When Ruddlesden-Popper Sr3Ti2O7 with 1 Ti replaced by Zr per 2 formula units (stress-free, space group C2, the ideal Ruddlesden-Popper cell's axes a ≤ b) is calculated with PBEsol on r2SCAN+rVV10 geometries (remark: not checked against measurements), the mean Born dynamical charge of strontium in the a direction is 2.42 e, the average Born effective charge of Sr along the b axis is 2.42 e, the average dynamical effective charge of strontium in the c direction is 2.71 e, the mean Born dynamical charge of zirconium in the a direction is 6.43 e, the average Born effective charge of Zr along the b axis is 6.44 e and the average dynamical effective charge of zirconium in the c direction is 5.53 e.
When Ruddlesden-Popper Sr2TiO4 ((001) film at -0.5% biaxial strain, space group I4/mmm, the ideal Ruddlesden-Popper cell's axes a ≤ b) is calculated with PBEsol on r2SCAN+rVV10 geometries (remark: not checked against measurements), the mean Born dynamical charge of strontium in the a direction is 2.38 e, the average Born effective charge of Sr along the b axis is 2.38 e, the average dynamical effective charge of strontium in the c direction is 2.71 e, the mean Born dynamical charge of titanium in the a direction is 7.08 e, the average Born effective charge of Ti along the b axis is 7.08 e and the average dynamical effective charge of titanium in the c direction is 5.10 e.
When Ti-site-substituted SrTiO3 in the perovskite structure (1 Hf per 4 f.u.) ((111)-oriented P1 film, misfit strain um = +2%, pseudocubic lattice vectors ordered a ≤ b ≤ c) is calculated with PBEsol on r2SCAN+rVV10 geometries (remark: not checked against measurements; for one orientation of the dopants), the mean Born dynamical charge of strontium in the a direction is 2.52 e, the average Born effective charge of Sr along the b axis is 2.53 e, the average dynamical effective charge of strontium in the c direction is 2.57 e, the mean Born dynamical charge of hafnium in the a direction is 6.40 e, the average Born effective charge of Hf along the b axis is 6.38 e and the average dynamical effective charge of hafnium in the c direction is 6.42 e.
We ran PBEsol on r2SCAN+rVV10 geometries on perovskite SrTiO3 ((001) film at +1% biaxial strain, space group Ima2, pseudocubic axes a ≤ b) (remark: not checked against measurements) and found that its mean Born dynamical charge of strontium in the a direction is 2.57 e, its average Born effective charge of Sr along the b axis is 2.57 e, its average dynamical effective charge of strontium in the c direction is 2.52 e, its mean Born dynamical charge of titanium in the a direction is 6.64 e, its average Born effective charge of Ti along the b axis is 6.64 e and its average dynamical effective charge of titanium in the c direction is 7.20 e.
We ran PBEsol on r2SCAN+rVV10 geometries on a perovskite SrTiO3/CaTiO3 (110) superlattice (1/1 cation-plane stacking, stress-free, P42mc, pseudocubic a ≤ b) (remark: not checked against measurements) and found that its mean Born dynamical charge of strontium in the a direction is 2.50 e, its average Born effective charge of Sr along the b axis is 2.50 e, its average dynamical effective charge of strontium in the c direction is 2.57 e, its mean Born dynamical charge of calcium in the a direction is 2.51 e, its average Born effective charge of Ca along the b axis is 2.51 e and its average dynamical effective charge of calcium in the c direction is 2.57 e.
We ran PBEsol on r2SCAN+rVV10 geometries on Sr-site-substituted SrTiO3 in the perovskite structure (4 Ba per 8 f.u.) (one quasi-random cell, (001) film at +1% biaxial strain, space group Ama2, pseudocubic axes a ≤ b) (remark: not checked against measurements; for one orientation of the dopants) and found that its mean Born dynamical charge of strontium in the a direction is 2.60 e, its average Born effective charge of Sr along the b axis is 2.60 e, its average dynamical effective charge of strontium in the c direction is 2.56 e, its mean Born dynamical charge of barium in the a direction is 2.79 e, its average Born effective charge of Ba along the b axis is 2.79 e and its average dynamical effective charge of barium in the c direction is 2.73 e.
We ran PBEsol on r2SCAN+rVV10 geometries on perovskite SrTiO3 with 1 Mg for Ti and 2 La for Sr in 4 formula units (lowest arrangement found, stress-free, space group P1, pseudocubic axes a ≤ b ≤ c) (remark: not checked against measurements) and found that its mean Born dynamical charge of strontium in the a direction is 2.55 e, its average Born effective charge of Sr along the b axis is 2.77 e, its average dynamical effective charge of strontium in the c direction is 2.59 e, its mean Born dynamical charge of lanthanum in the a direction is 4.35 e, its average Born effective charge of La along the b axis is 3.81 e and its average dynamical effective charge of lanthanum in the c direction is 4.47 e.
We ran PBEsol on r2SCAN+rVV10 geometries on perovskite SrTiO3:Nb,N (1 Nb_Ti + 1 N_O per 4 f.u.) (zero-stress geometry in P4, lowest-energy atomic arrangement found, axes chosen so that apc ≤ bpc ≤ cpc) (remark: not checked against measurements) and found that its mean Born dynamical charge of strontium in the a direction is 2.52 e, its average Born effective charge of Sr along the b axis is 2.52 e, its average dynamical effective charge of strontium in the c direction is 2.59 e, its mean Born dynamical charge of titanium in the a direction is 7.08 e, its average Born effective charge of Ti along the b axis is 7.08 e and its average dynamical effective charge of titanium in the c direction is 6.42 e.
We ran PBEsol on r2SCAN+rVV10 geometries on perovskite-type SrHfO3 (coherent (110) layer, biaxial misfit strain um = -2%, Pnma phase, pseudo-cubic axes ordered a ≤ b) (remark: not checked against measurements) and found that its mean Born dynamical charge of strontium in the a direction is 2.53 e, its average Born effective charge of Sr along the b axis is 2.53 e, its average dynamical effective charge of strontium in the c direction is 2.45 e, its mean Born dynamical charge of hafnium in the a direction is 5.68 e, its average Born effective charge of Hf along the b axis is 5.68 e and its average dynamical effective charge of hafnium in the c direction is 5.79 e.
We ran PBEsol on r2SCAN+rVV10 geometries on TiO2:Sr,Ta (rutile, 1 Sr_Ti + 2 Ta_Ti in 8 f.u.) (energetically most favorable arrangement found, stress-free monoclinic cell (Cm), referred to ideal rutile axes with a ≤ b) (remark: not checked against measurements) and found that its mean Born dynamical charge of strontium in the a direction is 2.70 e, its average Born effective charge of Sr along the b axis is 2.70 e, its average dynamical effective charge of strontium in the c direction is 3.30 e, its mean Born dynamical charge of oxygen in the a direction is -2.56 e, its average Born effective charge of O along the b axis is -2.56 e and its average dynamical effective charge of oxygen in the c direction is -3.14 e.
When RP-phase Sr4Zr3O10 (fully relaxed, space group P21/c, axes of the ideal Ruddlesden-Popper cell with a ≤ b) is calculated with PBEsol on r2SCAN+rVV10 geometries (remark: not checked against measurements; the Ruddlesden-Popper cell can't hold tilts that may lower it), the mean Born dynamical charge of strontium in the a direction is 2.43 e, the average Born effective charge of Sr along the b axis is 2.43 e, the average dynamical effective charge of strontium in the c direction is 2.58 e, the mean Born dynamical charge of zirconium in the a direction is 5.88 e, the average Born effective charge of Zr along the b axis is 5.88 e and the average dynamical effective charge of zirconium in the c direction is 5.51 e.
We ran PBEsol on r2SCAN+rVV10 geometries on perovskite SrTiO3 with 1 N for O and 1 F for O in 4 formula units (lowest arrangement found, stress-free, space group Pm, pseudocubic axes a ≤ b ≤ c) (remark: not checked against measurements; functionals give different space groups) and found that its mean Born dynamical charge of strontium in the a direction is 2.50 e, its average Born effective charge of Sr along the b axis is 2.54 e, its average dynamical effective charge of strontium in the c direction is 2.57 e, its mean Born dynamical charge of titanium in the a direction is 6.74 e, its average Born effective charge of Ti along the b axis is 6.78 e and its average dynamical effective charge of titanium in the c direction is 6.17 e.
We ran PBEsol on r2SCAN+rVV10 geometries on Ti-site-substituted SrTiO3 in the perovskite structure (1 Ce per 8 f.u.) (stress-free, space group R3, pseudocubic axes a ≤ b ≤ c) (remark: not checked against measurements) and found that its mean Born dynamical charge of strontium in the a direction is 2.54 e, its average Born effective charge of Sr along the b axis is 2.54 e, its average dynamical effective charge of strontium in the c direction is 2.54 e, its mean Born dynamical charge of titanium in the a direction is 6.16 e, its average Born effective charge of Ti along the b axis is 6.16 e and its average dynamical effective charge of titanium in the c direction is 6.16 e.
When perovskite SrTiO3 with 3 Zr for Ti in 8 formula units (one quasi-random cell, stress-free, space group P1, pseudocubic axes a ≤ b ≤ c) is calculated with PBEsol on r2SCAN+rVV10 geometries (remark: not checked against measurements), the mean Born dynamical charge of strontium in the a direction is 2.51 e, the average Born effective charge of Sr along the b axis is 2.51 e, the average dynamical effective charge of strontium in the c direction is 2.58 e, the mean Born dynamical charge of zirconium in the a direction is 6.19 e, the average Born effective charge of Zr along the b axis is 6.21 e and the average dynamical effective charge of zirconium in the c direction is 6.52 e.
When perovskite SrTiO3 with 4 Ca for Sr in 8 formula units (one quasi-random cell, (110) film at +2% biaxial strain, space group P1, pseudocubic axes a ≤ b) is calculated with PBEsol on r2SCAN+rVV10 geometries (remark: not checked against measurements; for one orientation of the dopants), the mean Born dynamical charge of strontium in the a direction is 2.52 e, the average Born effective charge of Sr along the b axis is 2.64 e, the average dynamical effective charge of strontium in the c direction is 2.51 e, the mean Born dynamical charge of calcium in the a direction is 2.51 e, the average Born effective charge of Ca along the b axis is 2.49 e and the average dynamical effective charge of calcium in the c direction is 2.60 e.
We ran PBEsol on r2SCAN+rVV10 geometries on perovskite SrTiO3 with 1 In for Ti and 1 F for O in 4 formula units (lowest arrangement found, stress-free, space group P1, pseudocubic axes a ≤ b ≤ c) (remark: not checked against measurements) and found that its mean Born dynamical charge of strontium in the a direction is 2.46 e, its average Born effective charge of Sr along the b axis is 2.58 e, its average dynamical effective charge of strontium in the c direction is 2.57 e, its mean Born dynamical charge of titanium in the a direction is 6.55 e, its average Born effective charge of Ti along the b axis is 5.63 e and its average dynamical effective charge of titanium in the c direction is 6.02 e.